DFT results

Calculations on the product complex (PC) for the abstraction AlH(CH3)2(g) + NH2(g) → Al(CH3)2(g) + NH3(g) (multiplicity = 2) with ωB97X-D3(BJ) yield a r_Al–H (bond cleaved in the reaction) of 2.65 Å, an Al-H MBO (bond broken on reaction) of 0.00, a N-H internuclear distance for the bond formed in going from reactants to products of 1.02 Å and a N-H Mayer bond order (bond formed by the reaction) of 0.97. With ωB97X-D3(BJ), we obtain for gaseous AlH2Cl⁻ (doublet, anion of: chlorodihydridoaluminium) a distance from the aluminum centre to a ligand hydrogen atom of 1.627 Å, a r(Al-Cl) of 2.240 Å, a θ_Cl-Al-H of 107 deg and a θ(H–Al–H) of 112 deg.